First-principles data

Crystal & System & Method & Remark & Shortest Cl(adsorbate)-Hf(surface) bond length [Å] & Largest P-Cl bond length change, adsorbed minus free molecule [Å] \\
\hline
PCl$_{3}$(ads) on a-HfO$_{2}$, OH site density 6.7 /nm² & coverage 0.84 per nm², intact & r²SCAN+rVV10 & one small patch, and a learned potential made the glass & 3.22 & 0.063 \\